Computed values

Calculations on intermetallic Th$_{2}$Fe$_{17}$ (space group R$\bar{3}$m, rhombohedral) with r2SCAN yield a magnetic moment per atom of 2.2 Bohr magnetons per atom. When it is measured, the saturation moment per atom is 1.57 μB (Th2Zn17 type, 0 K). Calculations on CrFe2As (space group Cmcm) with r2SCAN yield a largest local moment of 3.08 μB, a magnetization of 0.00 T, an abs((N_↑ − N_↓)/(N_↑ + N_↓)) at E$_{F}$ of 0.0 % and a lowest energy among non-FM spin configurations, referenced to FM of -73 meV per magnetic atom. Calculations on the sodium osmium oxide Na$_{6}$OsO$_{6}$ (space group R$\bar{3}$, rhombohedral) with r2SCAN yield a largest local moment of 0.90 μB, a magnetization of 0.00 T and a lowest energy among non-FM spin configurations, referenced to FM of -4 meV per magnetic atom. With HSE06, we obtain for RbAg$_{3}$Cd(CN)$_{6}$ (space group P312, trigonal) a computed energy gap of 3.8 eV. Calculations on the strontium rhodium boride SrRh$_{2}$B$_{2}$ (space group Fddd, orthorhombic) with r2SCAN yield a density ρ of 6.94 g/cc, an energy above the convex hull of competing phases of -39 meV atom⁻¹, a cohesive energy per atom of 5.66 eV per atom and a D(E$_{F}$) of 0.18 per eV per atom. With rev-vdW-DF2, we obtain for the lithium strontium lanthanum nitride Li$_{2}$Sr$_{2}$LaN$_{3}$ (space group P3m1, trigonal) an atomic volume of 19 Å³/atom. Calculations on the potassium molybdenum fluoride KMoF$_{3}$ (space group I4/mcm, tetragonal) with r2SCAN yield a magnetic moment per atom of 0.0 Bohr magnetons per atom. With r²SCAN+rVV10, we obtain for the lead sulfide PbS$_{2}$ (space group P$\bar{3}$m1, trigonal) a magnetic moment per atom of 0.0 Bohr magnetons per atom. With r²SCAN+rVV10, we obtain for Cs2RhOCl5 (space group Cmcm) an enthalpy of formation of -1.5 eV per atom. With HSE06, we obtain for the magnesium molybdenum oxide MgMoO$_{4}$ (space group Amm2, orthorhombic) an enthalpy of formation of -2.2 eV per atom. Experiment gives MgMoO4 (C2/m) a formation enthalpy of -329.9 kcal/mol (298 K). Calculations on the nickel aluminum sulfide NiAl$_{2}$S$_{4}$ (space group P$\bar{3}$m1, trigonal) with r2SCAN (remark: the magnetic order is undecided) yield a magnetic moment per atom of 0.3 Bohr magnetons per atom. Calculations on ZrTiRe2 (space group Fm-3m) with r2SCAN yield an atomic volume of 16 Å³/atom. Calculations on Sc2Hf5O13 (space group C2/m) with PBE yield a magnetic moment per atom of 0.0 Bohr magnetons per atom. With r²SCAN+rVV10, we obtain for HfBrCl$_{2}$ (space group Amm2, orthorhombic) a density ρ of 4.99 g/cc, an energy above the convex hull of competing phases of 33 meV atom⁻¹ and a cohesive energy per atom of 4.54 eV per atom. Calculations on LiFeSi$_{2}$O$_{6}$ (space group P3$_{2}$, trigonal) with r²SCAN+U yield a magnetic moment per atom of 0.0 Bohr magnetons per atom. With r²SCAN+rVV10, we obtain for the sodium thallium vanadium oxide NaTl$_{2}$VO$_{4}$ (space group P2$_{1}$/m, monoclinic) a magnetic moment per atom of 0.0 Bohr magnetons per atom. With r2SCAN, we obtain for the vanadium silicide VSi$_{2}$ (space group I4/mmm, tetragonal) a density ρ of 4.72 g/cc, an energy above the convex hull of competing phases of 74 meV atom⁻¹, a cohesive energy per atom of 5.06 eV per atom and a D(E$_{F}$) of 0.38 per eV per atom. Measurements on VSi2 (hexagonal, P6222) find a density of 4.7 g/cm³. With PBE, we obtain for TbRh2Zn (space group Fm-3m) a bulk modulus K of 128 GPa. With r²SCAN+rVV10, we obtain for Ag$_{3}$IBr$_{2}$ (space group Pmmm, orthorhombic) a computed energy gap of 1.1 eV. Calculations on the titanium iron gallium germanide TiFe$_{6}$Ga$_{2}$Ge$_{4}$ (space group P6/mmm, hexagonal) with r2SCAN yield a largest local moment of 2.56 μB, a magnetization of 0.00 T, an abs((N_↑ − N_↓)/(N_↑ + N_↓)) at E$_{F}$ of 0.0 % and a lowest energy among non-FM spin configurations, referenced to FM of -29 meV per magnetic atom. With HSE06, we obtain for LiZnPS$_{4}$ (space group P$\bar{4}$2$_{1}$m, tetragonal) a computed E$_{g}$^dir of 3.95 eV. With r²SCAN+rVV10, we obtain for the potassium iodide K$_{10}$I$_{9}$ (space group C2/m, monoclinic) an enthalpy of formation of -1.6 eV per atom. Calculations on the cesium platinum selenide Cs$_{2}$Pt$_{3}$Se$_{4}$ (space group R$\bar{3}$m, rhombohedral) with HSEsol yield an atomic volume of 31 Å³/atom. Calculations on CeFe3Si2 (space group #191) (NSP calculation) with r2SCAN yield an enthalpy of formation of -0.2 eV per atom.